{"formula": "Mn-Fe-Pt-Ni compound Mn2FePtNi4", "sg": "Cmmm, #65", "xc": "PBEsol", "remark": "doubtful: it relaxed to a cell whose proportions differ from the given one's by over 8%", "energy of mixing from Mn3PtNi4 and Fe3PtNi4 in the Cmmm structure [meV/atom]": 17.55, "Poisson's ratio (Hill average)": 0.288, "longitudinal speed of sound in a polycrystal [km/s]": 5.243, "transverse speed of sound in a polycrystal [km/s]": 2.862, "elastic Debye temperature [K]": 420.7}